{"formula": "a-Si₃N₄ with an areal density of 4.3 per nm² for NH₂ and 4.3 per nm² for NH", "case": "reaction N-H* + HfCl4 → N-HfCl3* + HCl at a full inhibitor layer of (3-aminopropyl)triethoxysilane (bound by APTES → SiC9H22NO3* + H*; 1.7 per nm²), 1.16 nm² periodic slab, gas held at 10 Pa", "xc": "transition-state theory on r2SCAN+rVV10", "remark": "not checked against measurements; its edge-sharing tetrahedra may be unusually reactive; one patch of a glass that a learned potential made; the reference layer relaxed to a lower form; the slab has a lower form; with estimated vibrations", "Arrhenius activation energy Ea with the adsorbed state as initial state, T = 250 °C [eV]": 1.45, "base-10 logarithm of the Arrhenius A factor for reaction from the adsorbed precursor state in s⁻¹ at 250 °C": 13.1, "log10 of the rate constant from the adsorbed state in s⁻¹ at 250 °C": -0.8, "log10 of the fraction of impinging molecules that react at 250 °C": -1.3}